DFT results

## Al2S3 (space group R-3c, rhombohedral), (10-10) surface plane, 7.0-Å-thick slab
DFT (PBEsol) results
ionization potential (IP): 6.25 eV

## Hf2TiCN2 (space group P3m1)
r2SCAN meta-GGA results
density of states N(E) averaged over approximately E_F ± 0.2 eV: 0.288 states/eV per atom

## NiCo2Si6 (space group P-3m1, trigonal), Li(Ni) center, sublattice concentration 1/4
DFT (PBE) results
remark: doubtful
density of states N(E) averaged over approximately E_F ± 0.4 eV: 0.233 states/eV per atom

## SnHfS4, (110) film, ~8 Å thick ({100} of the parent cubic lattice)
DFT (PBEsol) results
ionization potential (IP): 6.18 eV